Within r2SCAN+rVV10, a vacuum-separated HfO2 (100) slab containing 8 cation planes and constructed from the tetragonal structure (space group P42/nmc) (indices for (a, b, c) = (3.6, 3.6, 5.2) Å, 1 HF(ads) per 37 Å² on each side) (remark: not checked against measurements) is found to have a polymorph energy of the bulk from which the slab was cut, measured from the monoclinic (P21/c) bulk of 127.8 meV per cation.
an unsupported 8-cation-layer (011) slab cleaved from ferroelectric o-ZrO2 (Pca21) (polar axis: c, adsorbed H2O: 2 per face, cell area: 38 Å²) was studied in r2SCAN+rVV10 (remark: not checked against measurements), where its polymorph energy of the bulk from which the slab was cut, measured from the monoclinic (P21/c) bulk equals 34.8 meV per cation.
Within r2SCAN on r2SCAN+rVV10 geometries, an unsupported 4-cation-layer (101) slab cleaved from ferroelectric o-Hf0.5Zr0.5O2 (Pca21) (polarization along c, alternating Hf and Zr planes, 1×2 supercell, 1 O²⁻ moved from the negative to the positive surface per 74 Å² cell) (remark: not checked against measurements) is found to have a polymorph energy of the bulk from which the slab was cut, measured from the monoclinic (P21/c) bulk of 54.6 meV per cation.